Relaxed structures from a DFT study of interstitial O near the interface of amorphous HfO2 on amorphous SiO2

They can include metastable forms and reference structures, such as a clean host or a free molecule. Learned potentials proposed many of the starting structures, and made any amorphous part.

A periodic cell (Hf40O151Si35, charge -2), relaxed in r2SCAN:
226
Lattice="11 0 0 0 11 0 0 0 24.3671" pbc="T T T"
Hf 7.96 7.186 0.172
Hf 3.481 10.785 0.263
O 1.3 3.246 0.52
O 0.994 8.771 0.738
Hf 4.33 7.522 0.878
O 9.406 2.612 1.1
Hf 10.612 4.506 1.175
O 6.21 7.912 1.161
Hf 7.431 10.155 1.277
O 8.937 8.492 1.403
O 1.888 0.364 1.464
O 8.755 5.64 1.458
Hf 0.072 10.546 1.575
O 4.188 0.988 1.801
O 3.57 9.291 1.819
O 7.215 1.121 1.949
Hf 2.524 2.283 2.016
O 9.197 10.81 2.194
O 0.668 5.815 2.257
O 3.423 6.655 2.448
O 4.217 3.449 2.572
Hf 9.005 1.746 3.041
Hf 5.704 1.874 2.952
O 0.031 1.206 3.068
Hf 1.554 7.571 3.142
O 0.243 9.148 3.066
O 7.326 3.167 3.178
O 9.814 4.093 3.249
Hf 7.96 5.018 3.249
O 5.563 10.705 3.163
O 1.423 3.418 3.292
O 7.45 9.23 3.311
Hf 9.261 8.47 3.402
Hf 3.615 10.41 3.512
Hf 4.063 5.151 3.72
O 6.017 5.607 3.682
O 2.675 1.166 3.903
Hf 0.373 4.951 4.305
O 10.88 7.075 4.331
O 8.055 0.562 4.447
O 8.346 6.77 4.367
O 2.724 8.661 4.414
O 2.18 5.936 4.589
O 5.535 1.619 4.914
Hf 1.039 1.899 4.872
Hf 6.525 10.128 4.881
O 9.912 2.275 5.2
O 3.879 3.849 5.326
O 4.479 10.185 5.339
O 9.293 9.152 5.367
O 6.051 8.196 5.475
O 7.635 4.49 5.555
O 4.457 6.253 5.594
O 0.255 0.13 5.709
Hf 6.531 6.253 5.711
O 1.25 3.796 5.762
O 10.179 5.275 6.02
Hf 9.144 0.328 6.087
Hf 9.792 7.286 6.129
Hf 4.047 8.35 6.127
Hf 4.385 2.167 6.393
O 2.359 1.581 6.618
Hf 9.085 3.581 6.572
Hf 2.714 5.103 6.557
O 7.243 10.623 6.765
O 8.048 6.841 7.08
O 0.412 7.999 7.107
O 8.321 1.829 7.195
Hf 0.735 10.044 7.261
O 2.674 9.619 7.442
O 3.134 6.963 7.454
O 4.82 0.533 7.609
O 5.861 2.861 7.652
O 9.742 10.309 7.802
O 3.376 3.661 7.949
O 5.025 8.722 7.919
O 10.974 3.038 8.015
O 1.222 5.484 8.028
O 5.821 5.765 8.066
Hf 6.727 0.939 8.229
Hf 1.787 2.201 8.461
O 8.784 4.222 8.522
O 0.824 0.446 8.724
Hf 1.655 7.404 8.746
Hf 7.784 6.02 8.922
Hf 3.96 10.296 8.976
Hf 5.092 3.993 9.238
Hf 10.808 4.615 9.243
O 9.766 6.467 9.314
Hf 4.892 7.341 9.339
O 3.266 1.237 9.538
O 0.407 8.931 9.559
O 6.048 10.414 9.623
O 8.403 1.1 9.668
O 3.165 8.414 9.72
O 6.925 7.56 9.835
Hf 10.044 10.796 9.751
O 3.805 5.736 9.907
O 5.941 2.184 10.095
O 6.848 4.621 10.192
O 1.381 3.521 10.27
Hf 7.971 2.918 10.539
O 1.08 6.28 10.5
O 9.046 9.229 10.652
O 9.845 3.664 10.91
Hf 10.442 7.678 10.891
O 3.978 3.607 11.027
Hf 7.04 9.327 10.976
O 10.803 0.849 11.2
O 5.121 8.296 11.331
O 3.86 10.546 11.299
Hf 4.223 1.638 11.367
Hf 2.584 5.041 11.405
Hf 0.292 2.573 11.871
O 9.077 6.618 11.976
O 7.35 10.873 12.136
Si 4.19 9.282 12.237
O 2.388 1.851 12.336
O 7.837 2.442 12.413
O 0.374 8.066 12.576
O 5.436 1.524 12.928
O 1.036 4.353 12.902
Si 7.012 1.175 13.012
O 3.481 5.901 12.964
O 7.303 8.211 12.967
O 2.982 8.677 13.13
Si 8.457 7.097 13.353
O 5.245 9.743 13.425
Si 1.886 1.435 13.843
O 0.357 1.911 13.782
Si 0.101 7.699 14.11
Si 6.199 8.656 14.128
O 2.041 10.872 14.095
O 9.657 4.194 14.214
O 7.731 5.924 14.193
Si 0.254 4.618 14.326
Si 4.326 6.05 14.315
O 9.497 7.871 14.341
O 5.383 7.299 14.374
O 7.539 0.883 14.522
O 0.453 6.196 14.545
Si 2.384 9.367 14.481
O 5.077 4.625 14.572
O 2.84 2.209 14.882
O 1.038 8.657 15.013
Si 8.438 4.796 15.116
O 7.092 9.337 15.29
O 7.254 3.845 15.724
O 0.761 3.927 15.688
O 3.482 6.333 15.694
O 3.472 9.35 15.69
Si 7.664 10.828 15.712
Si 5.637 3.979 15.951
O 4.941 2.559 16.334
O 9.174 10.849 16.335
Si 3.396 2.074 16.387
O 9.204 5.498 16.356
O 0.276 1.484 16.791
O 6.684 0.303 16.891
O 3.096 0.589 16.925
Si 0.863 3.011 16.999
Si 4.247 6.322 17.131
O 5.173 4.976 17.167
Si 3.382 10.029 17.161
O 2.451 2.989 17.343
O 5.299 7.541 17.369
Si 10.011 0.685 17.454
Si 8.91 5.808 17.906
O 7.654 6.762 18.015
O 2.358 9.14 18.045
O 4.699 10.039 18.048
O 9.087 1.856 18.126
O 0.037 3.625 18.246
Si 6.189 10.558 18.215
O 3.142 6.54 18.287
Si 6.457 7.677 18.506
O 7.018 9.199 18.54
O 8.546 4.404 18.62
O 10.184 6.519 18.568
O 10.48 10.702 18.66
Si 9.595 3.21 18.868
Si 2.625 7.889 19.059
O 6.286 0.62 19.396
O 1.258 7.522 19.756
Si 10.713 7.192 19.933
O 5.951 7.17 19.956
O 3.663 8.326 20.227
O 9.958 8.601 20.199
Si 10.014 10.212 20.15
O 9.726 3.015 20.453
O 8.548 10.767 20.456
Si 7.157 0.504 20.745
Si 4.768 7.456 21.044
O 7.392 2.004 21.215
O 10.557 6.143 21.151
O 0 10.817 21.278
O 4.059 6.099 21.549
Si 8.617 2.981 21.621
O 6.27 10.644 21.752
O 7.852 4.363 21.961
O 5.405 8.276 22.285
O 1.125 1.844 22.515
Si 0.544 0.335 22.71
O 5.232 4.048 22.662
O 2.635 4.075 22.672
Si 10.67 6.544 22.734
O 0.955 7.598 22.733
Si 3.956 5.044 22.801
O 9.346 2.407 22.927
Si 6.174 9.567 22.929
O 1.84 10.293 23.037
O 9.325 7.273 23.131
Si 6.744 4.314 23.182
Si 2.046 2.79 23.463
Si 1.662 8.701 23.65
O 10.872 5.3 23.747
O 7.5 9.06 23.652
O 3.265 8.575 23.82
O 6.763 5.74 23.879
O 10.679 0.11 24.021
O 8.015 0.495 24.146
O 3.193 1.819 24.075
O 7.156 3.08 24.161
O 3.929 5.873 24.172
O 5.386 10.291 24.173
Si 8.429 2.029 24.254

A periodic cell (Hf40O151Si35), relaxed in r2SCAN:
226
Lattice="11 0 0 0 11 0 0 0 24.3671" pbc="T T T"
O 7.077 3.677 0.095
Hf 8.087 7.359 0.108
Si 8.045 2.364 0.198
O 0.773 8.646 0.335
Hf 3.243 10.775 0.299
O 1.208 3.286 0.545
O 7.093 1.201 0.901
Hf 4.322 7.604 0.906
O 9.363 2.794 1.094
Hf 10.616 4.65 1.101
Hf 10.823 10.179 1.16
O 1.508 0.286 1.32
O 6.246 8.019 1.259
O 8.746 5.812 1.392
O 9.017 8.779 1.377
Hf 7.126 9.987 1.476
O 3.946 0.882 1.896
O 3.376 9.259 1.892
O 8.945 0.271 1.969
Hf 2.295 2.245 2.116
O 0.631 5.901 2.252
O 4.386 3.322 2.437
O 3.49 6.687 2.482
Hf 5.754 1.904 2.716
O 0.364 8.917 2.797
O 5.759 10.733 2.898
O 7.457 3.009 2.954
O 9.893 10.736 2.974
O 0.392 2.043 3.11
Hf 7.898 5.018 3.139
Hf 9.325 2 3.197
O 2.088 3.962 3.173
O 9.825 4.176 3.238
Hf 1.739 7.576 3.264
O 7.596 9.239 3.321
Hf 9.442 8.423 3.454
Hf 3.663 10.475 3.532
Hf 3.922 4.96 3.612
O 5.987 5.489 3.56
O 2.566 1.095 3.965
O 8.348 6.728 4.231
Hf 0.446 4.994 4.264
O 8.075 0.72 4.406
O 10.925 7.089 4.42
O 2.748 8.799 4.507
O 5.404 1.651 4.645
O 2.204 6.039 4.686
Hf 6.627 10.19 4.842
Hf 1.1 1.875 5.12
O 9.976 2.271 5.236
O 4.638 10.225 5.242
O 3.972 3.901 5.348
O 7.654 4.445 5.377
O 6.143 8.238 5.4
O 9.356 9.095 5.368
Hf 6.55 6.276 5.535
O 4.513 6.323 5.572
O 1.333 3.813 5.67
O 0.287 0.111 5.763
O 10.219 5.237 5.999
Hf 9.169 0.326 6.091
Hf 4.135 8.38 6.139
Hf 9.854 7.233 6.215
Hf 4.478 2.192 6.355
Hf 9.036 3.623 6.554
Hf 2.803 5.163 6.575
O 2.475 1.622 6.672
O 7.282 10.64 6.702
O 8.029 6.739 7
O 0.469 7.975 7.145
O 8.373 1.823 7.185
Hf 0.778 10.008 7.347
O 2.747 9.707 7.382
O 3.192 7.008 7.466
O 4.9 0.558 7.557
O 5.939 2.887 7.604
O 9.754 10.338 7.814
O 3.438 3.681 7.945
O 5.088 8.749 7.901
O 0.041 3.04 7.963
O 1.284 5.472 7.997
O 5.795 5.757 8.145
Hf 6.773 0.977 8.254
Hf 1.843 2.231 8.536
O 8.802 4.241 8.466
O 0.87 0.464 8.75
Hf 1.705 7.368 8.805
Hf 7.774 6.029 8.913
Hf 4.024 10.326 8.958
Hf 5.111 4.013 9.242
Hf 10.827 4.615 9.197
O 9.79 6.492 9.202
Hf 4.91 7.357 9.336
O 3.344 1.26 9.516
O 0.437 8.925 9.539
O 6.107 10.44 9.605
O 8.434 1.138 9.68
O 3.191 8.478 9.68
O 6.956 7.604 9.791
Hf 10.06 10.839 9.775
O 3.753 5.799 9.927
O 5.97 2.203 10.062
O 6.889 4.633 10.203
O 1.386 3.522 10.269
O 1.048 6.239 10.479
Hf 7.972 2.93 10.6
O 9.07 9.268 10.662
O 9.846 3.707 10.876
Hf 10.403 7.663 10.855
O 3.995 3.64 11.016
Hf 7.058 9.343 10.998
O 10.812 0.898 11.211
O 5.137 8.311 11.295
O 3.905 10.572 11.263
Hf 4.201 1.663 11.39
Hf 2.588 5.057 11.446
Hf 0.269 2.63 11.901
O 8.975 6.632 11.874
Si 4.188 9.289 12.199
O 7.35 10.885 12.171
O 2.369 1.888 12.328
O 7.843 2.444 12.462
O 0.355 7.9 12.541
O 5.424 1.552 12.913
O 1.049 4.36 12.965
O 3.492 5.916 12.983
O 7.266 8.201 12.981
O 2.927 8.688 13.008
Si 6.991 1.183 13.051
Si 8.402 7.045 13.304
O 5.218 9.727 13.41
Si 1.859 1.442 13.836
O 0.336 1.939 13.792
O 1.994 10.871 14.002
O 7.714 5.845 14.134
Si 0.066 7.622 14.094
O 9.666 4.16 14.236
Si 6.171 8.661 14.152
O 9.46 7.792 14.286
Si 0.259 4.58 14.413
Si 4.324 6.037 14.352
O 5.37 7.297 14.421
Si 2.313 9.357 14.366
O 7.411 0.917 14.589
O 5.064 4.604 14.579
O 0.442 6.162 14.637
O 2.813 2.191 14.883
O 0.968 8.669 14.918
Si 8.411 4.745 15.108
O 7.047 9.377 15.311
O 3.407 9.302 15.555
O 7.227 3.797 15.717
O 3.455 6.281 15.719
Si 7.661 10.851 15.749
O 0.717 3.911 15.81
Si 5.61 3.909 15.944
O 9.218 10.927 16.219
O 4.955 2.458 16.277
Si 3.4 2.014 16.375
O 9.136 5.433 16.376
O 0.309 1.46 16.845
O 3.086 0.524 16.887
Si 3.367 9.954 17.031
O 6.86 0.279 17.079
Si 0.901 2.973 17.107
O 5.084 4.842 17.187
Si 4.187 6.207 17.171
Si 10.005 0.678 17.43
O 2.504 2.94 17.364
O 5.271 7.385 17.43
O 4.769 9.871 17.746
Si 8.907 5.726 17.937
O 2.366 9.09 17.956
O 7.571 6.545 18.133
O 9.151 1.829 18.227
Si 6.179 10.387 18.217
O 3.072 6.471 18.317
O 0.159 3.502 18.456
O 10.149 6.592 18.471
Si 6.418 7.528 18.563
O 7.011 9.038 18.563
O 10.346 10.575 18.569
O 8.704 4.359 18.765
Si 2.58 7.872 19.011
Si 9.689 3.126 19.052
O 5.985 0.282 19.526
O 1.182 7.605 19.701
Si 10.641 7.244 19.852
O 5.892 7.103 20.04
Si 9.886 10.217 20.083
O 3.618 8.35 20.178
O 9.853 8.611 20.231
O 8.425 10.79 20.459
Si 7.019 0.534 20.72
O 9.682 2.888 20.669
O 7.209 2.121 20.837
O 10.44 6.163 21.052
Si 4.713 7.54 21.061
O 10.949 10.916 21.092
Si 8.382 2.878 21.644
O 3.954 6.257 21.689
O 7.838 4.348 22.031
O 6.319 10.994 22.065
O 5.386 8.507 22.197
O 1.097 7.481 22.463
Si 0.443 0.343 22.561
O 1.005 1.878 22.568
Si 10.71 6.574 22.6
O 5.227 4.22 22.698
O 2.621 4.098 22.769
Si 3.894 5.133 22.872
O 1.754 10.298 22.884
Si 6.09 9.725 23.003
O 8.597 2.072 23.051
O 9.489 7.456 23.141
Si 6.713 4.628 23.178
Si 1.653 8.664 23.381
Si 1.972 2.801 23.508
O 10.841 5.335 23.639
O 6.782 6.17 23.58
O 10.415 0.015 23.734
O 3.207 8.615 23.82
O 7.461 9.302 23.761
O 3.083 1.786 24.122
O 3.93 5.932 24.272
O 5.224 10.224 24.311

A periodic cell (Hf40O151Si35), relaxed in r2SCAN:
226
Lattice="11 0 0 0 11 0 0 0 24.3671" pbc="T T T"
Hf 8.05 7.33 0.169
Hf 3.288 10.736 0.262
O 0.692 8.734 0.521
O 1.251 3.275 0.584
Hf 4.312 7.59 0.912
O 6.615 1 1.126
O 9.448 2.816 1.108
Hf 10.657 4.64 1.171
O 1.58 0.249 1.263
O 6.231 7.956 1.288
O 9.016 8.709 1.438
Hf 10.745 10.388 1.373
O 8.745 5.812 1.509
Hf 7.189 9.988 1.539
O 3.93 0.851 1.932
O 3.363 9.238 1.922
O 8.932 0.162 1.981
Hf 2.174 2.051 2.105
O 0.684 5.874 2.319
O 3.436 6.678 2.481
O 4.137 3.362 2.568
Hf 5.587 1.945 2.795
O 0.131 1.347 2.939
O 7.358 2.983 2.901
O 0.193 9.116 2.997
O 5.742 10.714 3.021
Hf 9.211 1.854 3.132
Hf 7.907 4.944 3.214
Hf 1.63 7.625 3.239
O 9.81 4.117 3.261
O 1.468 3.425 3.431
Hf 9.33 8.263 3.446
O 7.529 9.118 3.363
O 5.979 5.471 3.646
Hf 3.679 10.411 3.554
Hf 4.006 5.083 3.701
O 2.518 0.985 3.968
O 8.332 6.642 4.34
O 8.144 0.575 4.391
Hf 0.382 4.966 4.367
O 10.909 7.083 4.428
O 2.73 8.719 4.522
O 2.189 5.958 4.616
O 5.385 1.669 4.723
Hf 6.624 10.087 4.897
Hf 1.096 1.946 5.035
O 9.979 2.292 5.191
O 3.87 3.857 5.337
O 9.286 9.07 5.341
O 4.633 10.163 5.293
O 7.645 4.388 5.443
O 6.128 8.152 5.469
O 4.482 6.258 5.585
O 0.272 0.132 5.728
Hf 6.548 6.196 5.702
O 1.27 3.853 5.849
Hf 9.186 0.302 6.095
O 10.173 5.274 6.062
Hf 9.836 7.279 6.249
Hf 4.115 8.339 6.164
Hf 4.432 2.194 6.397
O 2.409 1.618 6.645
Hf 9.076 3.585 6.597
Hf 2.756 5.131 6.602
O 7.28 10.622 6.734
O 8.042 6.778 7.067
O 0.477 8.004 7.135
O 8.369 1.802 7.172
Hf 0.803 10.048 7.286
O 2.753 9.681 7.4
O 3.171 6.99 7.476
O 4.874 0.549 7.57
O 5.923 2.88 7.616
O 9.773 10.276 7.786
O 5.079 8.733 7.92
O 10.981 3.036 8.007
O 3.427 3.663 7.952
O 1.266 5.483 8.049
O 5.838 5.756 8.073
Hf 6.758 0.965 8.249
Hf 1.811 2.231 8.52
O 8.777 4.223 8.51
O 0.846 0.468 8.716
Hf 1.686 7.394 8.802
Hf 7.791 6.03 8.956
Hf 4.012 10.316 8.974
Hf 10.813 4.618 9.234
O 9.796 6.493 9.23
Hf 5.115 4.005 9.25
Hf 4.907 7.35 9.352
O 3.307 1.247 9.515
O 0.438 8.941 9.556
O 6.085 10.44 9.613
O 8.427 1.126 9.661
O 3.19 8.455 9.699
Hf 10.058 10.815 9.746
O 6.941 7.589 9.821
O 3.801 5.759 9.911
O 5.964 2.195 10.064
O 6.864 4.636 10.215
O 1.385 3.519 10.261
O 1.072 6.274 10.511
Hf 7.974 2.925 10.581
O 9.055 9.258 10.64
O 9.846 3.691 10.9
Hf 10.428 7.69 10.876
O 3.991 3.619 11.012
Hf 7.052 9.346 11.001
O 10.819 0.872 11.18
O 5.128 8.309 11.309
O 3.882 10.559 11.276
Hf 4.207 1.648 11.384
Hf 2.592 5.047 11.434
Hf 0.281 2.593 11.891
O 9.016 6.64 11.895
Si 4.185 9.285 12.22
O 7.36 10.892 12.154
O 2.377 1.872 12.321
O 7.844 2.447 12.445
O 0.346 8.041 12.555
O 5.431 1.544 12.911
O 1.048 4.36 12.905
Si 7.001 1.184 13.042
O 3.497 5.904 12.968
O 7.28 8.216 12.967
O 2.956 8.673 13.072
Si 8.422 7.073 13.308
O 5.234 9.741 13.411
Si 1.883 1.435 13.836
O 0.354 1.913 13.779
O 2.039 10.868 14.031
O 7.713 5.874 14.118
Si 0.074 7.688 14.097
Si 6.181 8.662 14.142
O 9.672 4.192 14.208
Si 0.265 4.622 14.34
Si 4.329 6.041 14.335
O 9.466 7.827 14.301
O 5.376 7.3 14.393
Si 2.353 9.36 14.427
O 0.463 6.2 14.546
O 7.452 0.902 14.569
O 5.077 4.615 14.574
O 2.848 2.199 14.865
O 0.996 8.681 14.969
Si 8.428 4.788 15.09
O 7.061 9.357 15.305
O 3.441 9.321 15.627
O 7.253 3.842 15.72
O 0.779 3.93 15.694
O 3.464 6.306 15.7
Si 7.662 10.835 15.739
Si 5.634 3.952 15.951
O 9.211 10.875 16.244
O 4.964 2.509 16.302
O 9.174 5.531 16.317
Si 3.413 2.044 16.369
O 0.307 1.483 16.779
O 3.083 0.559 16.887
O 6.798 0.283 17.016
Si 0.9 3.006 17
Si 3.36 9.994 17.099
O 5.129 4.919 17.175
Si 4.202 6.266 17.151
O 2.489 2.974 17.33
Si 10.014 0.698 17.395
O 5.252 7.479 17.412
Si 8.895 5.819 17.874
O 4.711 9.974 17.918
O 7.596 6.702 18.032
O 2.342 9.114 17.997
O 9.104 1.878 18.075
Si 6.168 10.486 18.249
O 0.087 3.615 18.26
O 3.081 6.498 18.295
O 10.149 6.588 18.51
Si 6.408 7.609 18.545
O 8.592 4.411 18.603
O 6.974 9.127 18.618
O 10.399 10.689 18.607
Si 9.629 3.21 18.838
Si 2.585 7.875 19.03
O 6.101 0.481 19.494
O 1.21 7.555 19.743
Si 10.656 7.244 19.887
O 5.901 7.094 20
Si 9.937 10.257 20.106
O 3.635 8.333 20.189
O 9.907 8.647 20.208
O 9.707 2.998 20.436
O 8.469 10.809 20.463
Si 7.073 0.54 20.767
Si 4.723 7.491 21.05
O 7.293 2.093 21.076
O 10.436 6.183 21.101
O 10.95 10.925 21.179
Si 8.518 3.038 21.511
O 3.967 6.194 21.649
O 7.832 4.466 21.832
O 6.301 10.839 21.984
O 5.385 8.393 22.233
O 1.039 1.879 22.605
O 1.02 7.517 22.594
Si 0.435 0.361 22.651
O 5.266 4.195 22.688
Si 10.663 6.581 22.662
O 2.653 4.082 22.792
O 9.146 2.461 22.893
Si 3.931 5.111 22.867
Si 6.106 9.628 23.001
O 1.718 10.292 22.976
Si 6.766 4.664 23.053
O 9.425 7.441 23.173
Si 2.019 2.789 23.536
O 6.79 6.178 23.534
Si 1.544 8.686 23.548
O 10.805 5.341 23.709
O 7.46 9.244 23.8
O 10.421 0.086 23.853
O 3.123 8.584 23.889
O 3.126 1.76 24.129
Si 8.377 2.532 24.306
O 7.28 3.72 24.293
O 3.971 5.92 24.259
O 5.195 10.115 24.269
O 7.502 1.123 24.352

A periodic cell (Hf40O151Si35), relaxed in r2SCAN:
226
Lattice="11 0 0 0 11 0 0 0 24.3671" pbc="T T T"
O 7.013 3.647 0.091
Hf 8.037 7.357 0.175
Hf 3.33 10.731 0.266
Si 7.854 2.305 0.408
O 1.18 3.251 0.569
O 0.85 8.693 0.655
Hf 4.333 7.546 0.913
O 6.838 1.256 1.148
O 9.239 2.783 1.135
Hf 10.562 4.586 1.157
O 6.236 8.003 1.239
O 1.639 0.232 1.31
O 9.021 8.707 1.442
Hf 10.795 10.399 1.427
O 8.7 5.82 1.525
Hf 7.206 10.061 1.532
O 3.969 0.864 1.926
O 3.479 9.257 1.875
O 8.947 0.154 1.952
Hf 2.215 2.071 2.079
O 0.63 5.822 2.286
O 3.408 6.667 2.465
O 4.119 3.357 2.573
Hf 5.593 1.93 2.805
O 0.104 1.307 2.915
O 7.327 3.015 3.021
O 0.164 9.121 3.042
O 5.766 10.734 3.003
Hf 9.206 1.857 3.154
Hf 7.883 4.96 3.248
Hf 1.577 7.596 3.193
O 9.785 4.093 3.255
O 7.509 9.117 3.341
O 1.446 3.397 3.423
Hf 9.303 8.259 3.442
Hf 3.676 10.406 3.53
Hf 3.994 5.083 3.697
O 5.962 5.499 3.655
O 2.52 0.986 3.946
Hf 0.368 4.94 4.347
O 8.145 0.555 4.378
O 8.324 6.646 4.376
O 10.889 7.057 4.398
O 2.719 8.702 4.454
O 2.168 5.941 4.589
O 5.381 1.633 4.74
Hf 6.613 10.076 4.89
Hf 1.1 1.928 5.023
O 9.977 2.285 5.189
O 3.864 3.851 5.331
O 9.265 9.066 5.338
O 4.618 10.145 5.266
O 7.625 4.403 5.483
O 6.109 8.143 5.467
O 4.452 6.254 5.585
O 0.264 0.12 5.722
Hf 6.522 6.192 5.744
O 1.261 3.838 5.84
Hf 9.178 0.289 6.09
O 10.166 5.259 6.052
Hf 4.085 8.332 6.141
Hf 9.818 7.263 6.229
Hf 4.425 2.188 6.391
O 2.403 1.61 6.639
Hf 9.071 3.578 6.604
Hf 2.738 5.121 6.592
O 7.269 10.614 6.725
O 8.039 6.79 7.082
O 0.458 7.993 7.123
O 8.357 1.793 7.162
Hf 0.787 10.036 7.283
O 2.739 9.675 7.379
O 3.148 6.985 7.464
O 4.865 0.537 7.558
O 5.912 2.87 7.617
O 9.76 10.276 7.785
O 3.415 3.663 7.947
O 5.059 8.723 7.901
O 10.971 3.03 8.01
O 1.251 5.474 8.045
O 5.837 5.756 8.052
Hf 6.747 0.956 8.24
Hf 1.803 2.225 8.514
O 8.769 4.215 8.517
O 0.841 0.46 8.712
Hf 1.671 7.385 8.792
Hf 7.79 6.03 8.961
Hf 3.999 10.31 8.96
Hf 5.104 3.999 9.246
Hf 10.81 4.61 9.24
O 9.792 6.482 9.241
Hf 4.897 7.351 9.343
O 3.302 1.244 9.508
O 0.427 8.935 9.545
O 6.072 10.431 9.603
O 8.419 1.123 9.654
O 3.178 8.451 9.686
Hf 10.05 10.814 9.744
O 6.929 7.586 9.817
O 3.803 5.755 9.908
O 5.956 2.19 10.062
O 6.851 4.635 10.207
O 1.383 3.515 10.26
O 1.074 6.272 10.512
Hf 7.969 2.925 10.568
O 9.047 9.253 10.635
O 9.843 3.684 10.903
Hf 10.425 7.689 10.875
O 3.986 3.615 11.012
Hf 7.043 9.343 10.995
O 10.813 0.868 11.179
O 5.118 8.306 11.304
O 3.874 10.556 11.273
Hf 4.207 1.642 11.379
Hf 2.594 5.047 11.44
Hf 0.281 2.587 11.889
O 9.014 6.637 11.894
O 7.354 10.892 12.143
Si 4.181 9.284 12.22
O 2.377 1.869 12.32
O 7.84 2.448 12.433
O 0.343 8.049 12.552
O 5.43 1.541 12.908
O 1.045 4.361 12.899
Si 7.002 1.185 13.033
O 3.494 5.899 12.985
O 7.277 8.216 12.961
O 2.955 8.671 13.076
Si 8.419 7.074 13.306
O 5.233 9.742 13.407
Si 1.887 1.435 13.836
O 0.358 1.916 13.78
O 2.037 10.868 14.032
O 7.712 5.876 14.119
Si 0.071 7.692 14.093
Si 6.184 8.668 14.14
O 9.674 4.198 14.223
Si 0.268 4.626 14.337
O 9.464 7.83 14.298
Si 4.332 6.046 14.351
O 5.378 7.308 14.398
Si 2.348 9.36 14.429
O 0.466 6.205 14.538
O 7.473 0.906 14.554
O 5.085 4.623 14.59
O 2.858 2.192 14.864
O 0.989 8.684 14.97
Si 8.431 4.801 15.1
O 7.074 9.367 15.294
O 3.431 9.319 15.633
O 7.263 3.849 15.733
O 0.796 3.937 15.686
O 3.483 6.314 15.727
Si 7.674 10.846 15.732
Si 5.644 3.955 15.963
O 4.977 2.508 16.299
O 9.169 5.562 16.322
O 9.216 10.895 16.262
Si 3.427 2.043 16.367
O 0.317 1.494 16.78
O 3.098 0.562 16.897
O 6.794 0.295 16.996
Si 0.919 3.015 16.994
Si 3.365 9.994 17.104
O 5.139 4.911 17.195
Si 4.229 6.271 17.175
O 2.507 2.98 17.323
Si 10.035 0.705 17.414
O 5.304 7.463 17.426
Si 8.928 5.824 17.89
O 4.729 9.954 17.9
O 2.353 9.125 18.021
O 9.145 1.877 18.135
O 7.649 6.718 18.111
Si 6.178 10.488 18.229
O 0.117 3.635 18.254
O 3.12 6.523 18.327
O 10.209 6.561 18.517
O 8.616 4.409 18.598
Si 6.441 7.623 18.574
O 7.001 9.143 18.608
O 10.44 10.684 18.609
Si 9.671 3.23 18.86
Si 2.612 7.897 19.064
O 6.111 0.483 19.471
O 1.24 7.566 19.784
Si 10.686 7.24 19.896
O 5.923 7.138 20.037
Si 9.966 10.244 20.104
O 3.659 8.374 20.22
O 9.909 8.634 20.184
O 9.788 3.092 20.465
O 8.502 10.817 20.45
Si 7.107 0.566 20.722
O 7.352 2.136 20.934
O 10.451 6.199 21.122
Si 4.748 7.538 21.089
O 10.993 10.867 21.191
Si 8.589 2.966 21.523
O 3.974 6.245 21.683
O 6.326 10.897 21.953
O 7.955 4.328 22.092
O 5.43 8.447 22.267
O 1.081 1.829 22.602
O 5.278 4.204 22.602
Si 0.47 0.311 22.664
O 9.338 2.118 22.746
Si 10.644 6.592 22.687
O 1.018 7.51 22.67
O 2.651 4.078 22.79
Si 3.941 5.103 22.851
Si 6.148 9.711 23.001
O 1.773 10.257 23.011
Si 6.746 4.593 23.154
O 9.413 7.477 23.174
O 8.21 1.451 23.408
Si 2.003 2.789 23.541
O 6.813 6.121 23.588
Si 1.603 8.656 23.613
O 10.743 5.335 23.717
O 7.497 9.333 23.816
O 3.206 8.56 23.872
O 10.505 10.962 23.882
O 3.114 1.804 24.198
O 4.004 5.864 24.269
O 5.274 10.287 24.261
